1. MoN (P6₃/mmc), C atom occupying a N lattice site, sublattice concentration 1/16: PET-MAD-S 1.6 (machine-learned potential) substitution energy 0.54 eV
2. TiGeSb (100) (P4/nmm), 5.5 Å thick film: DFT (PBE) electronic density of states near the Fermi level (within about 0.2 eV) 0.889 states/eV per atom
3. HfSiC₂ (P3m1): PET-MAD-S 1.6+D3(BJ) (machine-learned potential) (remark: without LO-TO splitting) maximum zone-center phonon frequency (no LO-TO splitting) 874 cm-1
4. Al₂SeS, 2D form: DFT (PBE) (remark: doubtful) ionization potential (IP) 6.04 eV
5. Sr₄Se₃S (Pm3̄m), neutral S antisite on the Se site, 32-site supercell, all Δμ = 0 relative to the elemental phases: revPBE+D3(BJ) energy of formation -0.51 eV
6. Ni (Fm3̄m), neutral vacancy, 27-site supercell, all Δμ = 0 relative to the elemental phases: DFT (PBE) energy of formation 1.52 eV [experimental value: Ni (fcc, Fm-3m): vacancy formation energy = 1.78 eV]
7. VTiO₄ (100) (P4̄2₁m), 9.2 Å thick film: DFT (PBE) calculated band gap 0.00 eV
8. Au₄ZrLu (100) (C2/m), 13.3 Å thick film: PET-MAD-S 1.6 (machine-learned potential) surface energy 1.45 J m-2
9. GeSb₂Se₂Te₂, As atom occupying a Te lattice site (site 1 of 2) in a sheet, sublattice concentration 1/8: SevenNet-0 (machine-learned potential) (remark: doubtful: it includes the strain energy of another functional's geometry) substitution energy 0.48 eV
10. Mo₂WTa₂ (010) (Fmmm), 9.1 Å thick film: DFT (r2SCAN) electronic density of states near the Fermi level (within about 0.2 eV) 0.723 states/eV per atom
11. Mo4Re (C2/m), (100) surface, 6.4 Å film: DFT (PBE) electronic density of states near the Fermi level (within about 0.2 eV) 1.214 states/eV per atom
12. NbAsI (Cm): DFT (r2SCAN) electronic density of states near the Fermi level (within about 0.4 eV) 0.518 states/eV per atom
13. monoclinic NbYO₄ (010), 10.9 Å thick film: DFT (PBEsol) mean distance to the closest neighbouring atom 1.927 Å, film thickness (nucleus to nucleus) 10.10 Å, shortest interatomic distance d_min 1.837 Å
14. CoNiGe2 (Pmn21), (010) surface, 16.0 Å film: DFT (PBE) surface energy 2.09 J m-2
15. AgNO₂ (Imm2), 2D form, 3 ML: HSE06@PBE calculated band gap 2.35 eV
16. Au₃CdP₆ (C2): DFT (PBEsol) (remark: doubtful: the cell and its end members may not have kept one structure) formation energy referenced to the C2/m phases of Au₂P₃ and Cd₂P₃ -5.952 meV/atom
17. W3MoS8 (Pmm2), Sb substituting for S (site 1 of 4), 1 in 16: PBE+D3(BJ) substitution energy 2.82 eV
18. SnSi₅C₆ (Pm): DFT (r2SCAN) mass per unit volume 4.096 g cm⁻³, mean distance to the closest neighbouring atom 1.896 Å, unit-cell edge length a 5.484 Å, lattice parameter b 3.158 Å, c 7.753 Å, ∠(a, c) of the conventional cell 90.01 deg
19. Mo₃WS₄Te₄ (P3m1), Br atom occupying a Te lattice site (site 1 of 4), sublattice concentration 1/12: rev-vdW-DF2 substitution energy 0.40 eV
20. Bi₂Li (010) (Cmcm), 15.3 Å thick film: MACE-MPA-0 (machine-learned potential) surface energy 0.44 J m-2
21. Ti₄CN₃ (R3̄m), O atom occupying a N lattice site (site 2 of 2), 8.33% O-doped: DFT (PBE) electronic density of states near the Fermi level (within about 0.4 eV) 0.379 states/eV per atom
22. TaRuCoAl (P4mm), (110) surface, 6.6 Å film: DFT (PBE) mean distance to the closest neighbouring atom 2.546 Å, film thickness (nucleus to nucleus) 4.606 Å, shortest interatomic distance d_min 2.428 Å
23. TaGe2, (0001) film, about 9 Å thick: DFT (PBEsol) electronic density of states near the Fermi level (within about 0.2 eV) 0.686 states/eV per atom
24. alpha-MoO3 (Pnma), sheet, 2 layers: HSE06@PBE conduction band minimum below the vacuum level 6.30 eV [experimental value: MoO3 (Pnma): electron affinity = 6.4 eV]
25. MnAlO3 (P-1), F substituting for O (site 2 of 3), 1 in 18: r2SCAN+rVV10 total magnetization of the cell 1 μB, maximum atom-resolved spin moment 3.947 μB
26. BiLiPd₂ (110) (Fm3̄m), 9.1 Å thick film: DFT (PBEsol) surface energy 0.68 J m-2
27. γ-GaSe (R3m), sheet, 4 layers: PBE+D3(BJ) mean distance to the closest neighbouring atom 2.467 Å, separation of the outermost nuclei along the surface normal 28.64 Å, mean interlayer d-spacing 7.935 Å
28. Pt2GeSi (Pmma), (100) surface, 9.9 Å film: DFT (LDA) electronic density of states near the Fermi level (within about 0.2 eV) 0.191 states/eV per atom
29. ZnCd₂STe₂ (P3m1), neutral Cd antisite on the Zn site, 24-site supercell, all Δμ = 0 relative to the elemental phases: PET-OMat-S+D3(BJ) (machine-learned potential) energy of formation 0.13 eV
30. V₂ZnMgF₁₀ (C2): MACE-MPA-0 (machine-learned potential) mean atomic volume 13.1 Å3/atom
31. TiWN2 (Cm), neutral Ti vacancy (site 1 of 2), 24-atom cell, from the pure elements: PET-MAD-S 1.6 (machine-learned potential) energy of formation 3.67 eV
32. MnP-type PtSi (001), 14.8 Å thick film: rev-vdW-DF2 work function φ 4.86 eV [experimental value: PtSi (Pnma): work function = 4.97 eV]